RPBE-D3//r2SCAN+rVV10 run on acetic acid adsorbed on fluorinated β-Ga2O3(010), with 2.9 terminal F and 8.7 bridging F per nm², molecularly adsorbed at 0.73 per nm² (remark: not checked against measurements; the surface is metastable, as it has a lower form) finished: adsorption energy E_ads (negative = exothermic) = -1.35 eV
ωB97M-V//ωB97X-D3(BJ) run on gas-phase ion-pair formation e⁻ + Si(NEt2)(OMe)2 → Si(OMe)2⁺ + NEt2⁻ + e⁻ (remark: not checked against measurements) finished: thermodynamic threshold energy at 0 K = 9.67 eV
r2SCAN+rVV10 run on wurtzite GaN with Mg on 8.33% of the cation sites and Si on 8.33% of the cation sites, stress-free, one quasi-random Ga40Mg4Si4N48 cell, single domain (remark: not checked against measurements) finished: C11 = 353 GPa, C12 = 133 GPa, C13 = 98 GPa, C33 = 381 GPa, C44 = 95 GPa
r2SCAN on r2SCAN+rVV10 geometries run on hydroxylated α-Al₂O₃(0001) slab carrying 15.3 bridging OH groups per square nanometer of surface, C atom (in C8H11O2Si; bonded to H and 2 C; one of 5 alike) of the adsorbed product of the step O-H* + SiPh(OMe)3 → O-SiPh(OMe)2* + MeOH, adsorbed at an areal density of 0.73/nm² (remark: the product may have lower forms) finished: Bader charge on C in the ground state = -0.01 e, Bader charge on C in the core-hole state, including the charge of the hole = -1.24 e, adsorbate's uptake of Bader electrons in response to core ionisation (overstates the charge transfer) = 0.11, range of initial-state C 1s core-level shifts among like atoms (max − min) = 0.13 eV
DFT (r2SCAN) run on tetragonal Al₃Os₂ [I4/mmm], Os self-interstitial (remark: not checked against measurements; its lowest form is Os on Al's site plus Al interstitial; a lower path may exist; uses lower magnetic states in which it wasn't relaxed) finished: migration volume along c = -0.4 Å³, effective attempt frequency from the Vineyard formula, c direction = 33 THz, unstable-mode frequency (magnitude) at the saddle point for diffusion along [001] = 1.5 THz
r2SCAN ΔSCF on r2SCAN+rVV10 geometries run on low-cristobalite SiO₂ (101) facet terminated by single silanols at 4.9/nm², C atom (in C8H14HfNO; bonded to 3 H and O) of the adsorbed product of the step O-Hf(C5H5)(NMe2)2* + MeOH → O-Hf(C5H5)(NMe2)(OMe)* + HNMe2 (earlier: HfCp(NMe2)3 binds at O-H and loses NMe2 as HNMe2), adsorbed at an areal density of 0.61/nm² (remark: not checked against measurements; the product may have lower forms) finished: BE(C 1s) − BE(1s of C bonded to 3 H and O in gaseous MeOH) = -0.52 eV, initial-state part of the C 1s shift (relative to C bonded to 3 H and O in gaseous MeOH) = 0.70 eV, final-state (screening) part of the C 1s shift (relative to C bonded to 3 H and O in gaseous MeOH) = -1.22 eV
r2SCAN+rVV10 run on parallel bilayer of PtSe2 on SnS2 with its upper layer shifted 1/6 of the cell's long diagonal from AbC CaB stacking, sites lettered from the bottom, anions in capitals, strained to a common lattice, AbC AbC is at 1/3 (remark: not checked against measurements) finished: total energy relative to the AbC AbC-stacked bilayer = 52.42 meV per unit cell, interlayer distance between facing atomic planes = 3.509 Å, change in electrostatic potential from the bottom vacuum to the top vacuum = -50.8 mV
r2SCAN + SOC run on orthorhombic Hg₂Sr [Imma], crystal structure from r²SCAN, cell edges a, b, c in order of increasing length finished: mean Fermi velocity vF = 6.32 ×10⁵ m/s
B2GP-PLYP-D3(BJ)//ωB97X-D3(BJ) run on gas-phase dissociative ionization e⁻ + InCl(NMe2) → InCl + NMe2⁺ + 2 e⁻ (remark: not checked against measurements; a ground state's spin is unsure; the ion is taken intact, though it has a lower isomer) finished: thermodynamic threshold energy at 0 K = 9.34 eV
HSE06 on r2SCAN+rVV10 geometries run on boron-doped wurtzite AlN (4.17% of cation sites), (0001) film, -3% biaxial strain, one Al₄₆B₂N₄₈ SQS (remark: this method missed its lab check) finished: calculated VBM–CBM gap (counting any defect levels) = 6.07 eV
HSE06//r2SCAN+rVV10 run on one Al adatom on H/Si(100)-(2×1) with H–Si–Si–H dimers (remark: the same calculation in r2SCAN+rVV10 missed its lab check on barriers) finished: activation energy for adatom hopping in the second easiest direction = 0.238 eV
r2SCAN ΔSCF run on a-InGaO (In:Ga = 1:2), In atom (neighbours O at 2.05, 2.05, 2.22, 2.27 and 2.27 Å; nearest metal Ga at 3.02 Å), pristine, quenched model 2 (remark: not checked against measurements; a learned potential made the glass) finished: XPS chemical shift ΔEb of the In 3d level relative to its mean in the defect-free film = 0.16 eV
r2SCAN+rVV10 run on Pt(001)/P4mm-PbTiO₃(001)/Pt(001) junction in short circuit, 17-cation-layer film, TiO₂ termination, biaxial epitaxial strain of -1%, fcc-Pt strained to the film lattice, abrupt monodomain model (remark: not checked against measurements) finished: polarization perpendicular to the film for the geometry of its central layers, taken at zero electric field = 101.4 μC/cm2, electric displacement field at the center of the film = 101.3 μC/cm2, strain normal to the interface at the film's mid-thickness, taking bulk with the same in-plane lattice as zero = 0.0 %, mean out-of-plane polar cation–anion off-centring in the bulk material = 0.47 Å
DFT (r2SCAN) run on monoclinic IGZO [P2/m], Hf-on-In substitution neighboring a Zn monovacancy, Ga and Zn ordered in rows, charge -1, on the In site with 6 O at 2.17 to 2.23 Å, atom: O with 2 Ga at 1.83 Å and 1 Zn at 2.13 Å, 2.1 Å from the defect finished: ground-state Bader charge of O = -1.27 e, defect-induced change in the Bader charge on oxygen = 0.03 e
LAK on r2SCAN geometries run on a-In–Ga–Zn–O with cation ratio In:Ga:Zn = 2:3:1, O atom (neighbours Ga at 1.83 Å (which has 4 O), Ga at 1.96 Å (4 O), Ga at 2.00 Å (5 O); 2.84 Å from the defect) at an O vacancy (charge +1; the missing O was bonded to 1 In and 2 Ga; nearest metals Ga at 1.9 Å, In at 2.6 Å, Ga at 2.8 Å, In at 3.2 Å and Ga at 3.5 Å) (remark: not checked against measurements; a learned potential made the glass; it may ionize in a larger cell; this form is never the stable one in HSE06) finished: contact hyperfine parameter for O-17 = -86.0 MHz, principal ¹⁷O HFCC (smallest in magnitude) = -79.0 MHz, principal value of A(¹⁷O) with the second-largest magnitude = -79.0 MHz, principal ¹⁷O HFCC (largest in magnitude) = -101 MHz
DD-PBE0 on HSE06 geometries run on sinoite (disilicon dinitride oxide), N monovacancy neighboring the H interstitial, charge -1, spin 1/2, about C1 symmetry, nucleus: Si with 1 H at 1.54 Å, 1 O at 1.66 Å and 2 N at 1.78 to 1.81 Å, with the most spin (remark: this charge is never the stable one; the isotropic part lacks core polarization) finished: A_iso(²⁹Si) = -330 MHz, anisotropic ²⁹Si hyperfine constant b (A∥ = a + 2b) = -24.6 MHz
HSE06 on r2SCAN geometries run on amorphous Ga-Zn oxide (Ga:Zn = 2:1), Ga atom (neighbours O at 1.83, 1.84, 1.84 and 1.90 Å; nearest metal Zn at 3.00 Å; 4.76 Å from the defect) at an O vacancy (charge +1; the missing O was bonded to 2 Ga and 1 Zn; nearest metals Ga at 1.8 Å, Zn at 2.4 Å, Ga at 3.0 Å, Ga at 3.1 Å and Ga at 3.2 Å) (remark: a learned potential made the glass; this form is never the stable one in HSE06) finished: Ns↑ − Ns↓ in the atom's PAW sphere = 0.003 electrons, p-electron spin moment of the atom within its PAW sphere = 0.003 electrons, d spin density integrated over the atom's PAW sphere = 0.001 electrons
scalar-relativistic r2SCAN run on pair of neutral Tc and Rh atoms in vacuum, lowest-energy state found, μ > 0 for Rh(δ+) polarity finished: μ(R = 1.3 Å) = -0.60 D, μ(R = 1.4 Å) = -1.12 D, μ(R = 1.5 Å) = -1.08 D, μ(R = 1.6 Å) = -1.04 D, μ(R = 1.8 Å) = -0.15 D, μ(R = 2 Å) = -0.20 D
transition-state theory on optB88-vdW//r2SCAN+rVV10 run on clean Cu(111), reaction Ti(NMe2)4 → C8H23N4Ti* + H* (by C-H scission; Ti(NMe2)4 = tetrakis(dimethylamido)titanium), 0.88 nm² surface unit cell, gas-phase pressure of 10 Pa (remark: r2SCAN+rVV10 missed its lab check on sticking probabilities; crowded by its periodic images; with estimated vibrations) finished: Ea(from adsorbed state, 250 °C) in the Arrhenius rate law = 0.80 eV, log10(k/s⁻¹) from the adsorbed state at 250 °C = 5.9, log10(k_rev/s⁻¹) at 250 °C = 11.4, log10 of the reaction probability per surface collision at 250 °C = -5.1
r2SCAN-D4//ωB97X-D3(BJ) run on reaction ReOF₃(g) + e⁻ → ReF₃⁺(g) + O⁻(g) + e⁻ (remark: not checked against measurements) finished: thermodynamic threshold energy at 0 K = 13.82 eV
ωB97M-V//PBE0-D3(BJ) run on gas-phase reaction MoO2Br2 → MoO2Br + Br (remark: not checked against measurements) finished: ΔH_298K of reaction = 329.2 kJ/mol
ωB97M-V/C-PCM//B3LYP-D4 run on reaction of Si(OH)₃(OAs(OH)₂) with HF in water to yield As(OH)₃ and SiF(OH)₃, 1 M undissociated species in pure water, implicit solvent only (remark: checked against only a few measurements) finished: ΔrG(25 °C) = -38.4 kJ/mol
DD-r2SCAN run on wurtzite aluminum nitride, Al monovacancy, total magnetic moment 2 μB for q = -1 and 1 μB for q = -2 (remark: such barriers missed their lab check, and real ones can be far lower) finished: Marcus barrier for valence-band hole capture by the -2 charge state = 1.42 eV
DFT (PBEsol) run on silicon-doped wurtzite AlN (6.25% of the cation sites) with 2.08% compensating cation vacancies, (0001) film, +3% biaxial strain, one Al₄₄Si₃N₄₈ SQS (remark: the same calculation in r2SCAN+rVV10 missed its lab check) finished: kt^2 = 17.5 %
B2GP-PLYP-D3(BJ)//ωB97X-D3(BJ) run on gas-phase dissociation SeEtF → SeF + C2H5 (remark: not checked against measurements) finished: BDE(0 K) = 2.62 eV
RPBE//rev-vdW-DF2 run on reaction Ni(iPr-dad)2* → Ni(iPr-dad)* + iPr-dad* on Si-terminated NiSi2(111), iPr-dad: 1,4-diisopropyl-1,4-diazabutadiene (remark: the path may rise further; only an estimate, as no saddle converged) finished: transition-state level on the energy profile, with the gas-phase reactant as zero = 1.41 eV
r2SCAN+rVV10 run on In/P co-substituted rutile TiO₂ (1 In and 1 P per 8 f.u., each replacing one Ti), most stable configuration found, cell and ions fully relaxed, Cm symmetry, ideal rutile axes (a ≤ b) (remark: this method missed its lab check; the cell is polar, so this may be a frozen ferroelectric's response; undoped rutile TiO2 comes out much too soft) finished: a-axis soft-mode frequency = 64 cm⁻¹, soft-mode frequency ωs in the b direction = 64 cm⁻¹, soft-mode frequency ωs in the c direction = 136 cm⁻¹, fraction of the a-axis ionic permittivity due to the soft mode = 0.50, Δε_soft/ε_ion along b = 0.50, soft-mode dielectric strength normalised to the sum over all polar phonons (E ∥ c) = 0.43
DFT (PBEsol) run on the asymmetric 55.9° tilt grain boundary about [110], (-1 1 11)/(-7 7 5) in CsCl-type NiAl (remark: not checked against measurements) finished: interfacial energy of the grain boundary = 1 J/m2
r2SCAN+rVV10 run on bare (110) surface of rutile SnO₂, reaction Sn(acac)3* + Hacac(g) → Sn(acac)4* + H* (on O) at a top Sn atom (originally bonded to 5 O), A = 1.29 nm² per surface cell (remark: not checked against measurements; a state may be metastable; crowded by its periodic images; sensitive to the slab's thickness) finished: reaction energy of the ligand's uptake = -1.50 eV
LAK on r2SCAN geometries run on amorphous In-Ga-Zn oxide (In:Ga:Zn = 2:2:1), O atom (bonded to 2 In and 2 Zn; to 3 In and 1 Zn without the defect; 2.51 Å from the defect) at interstitial H (charge -1; as H on metal; nearest metals Zn at 1.9 Å, In at 1.9 Å, In at 2.1 Å, In at 3.2 Å and In at 3.3 Å) (remark: such values missed their lab check; a learned potential made the glass; usually not the lowest form at this charge) finished: ¹⁷O quadrupolar coupling constant C_Q = 3.22 MHz
LAK on r2SCAN geometries run on a-InGaO (In:Ga = 3:1), O atom (bonded to 1 In and 2 Ga at 1.86 to 2.25 Å), pristine, quenched model 1 (remark: such values missed their lab check; a learned potential made the glass) finished: ¹⁷O quadrupolar coupling constant C_Q = -3.69 MHz
HSE06 on r2SCAN geometries run on Cd-doped GaAs (F-43m, 6.9×10²⁰ cm⁻³, 3.12% of Ga sites substituted), neutral dopants on a regular lattice, r2SCAN cell of the dopant-free crystal, SOC off (remark: not checked against measurements) finished: v_doped/v_undoped (band velocity at the Fermi surface, supercell folding corrected) = 0.99, spectral weight of the unfolded band at the Fermi surface = 88 %, site-projected band weight on Cd (Fermi surface) = 3.5 %, projected weight of the undoped band on the atom to be replaced, at the Fermi surface = 0.9 %